- SiH3(NMe2) adsorbed on Si(110), with one H on each top Si atom, coverage 0.80 per nm², intact: ωB97M-V//r2SCAN+rVV10 (remark: not checked against measurements) adsorption energy, negative when adsorption is favourable -0.44 eV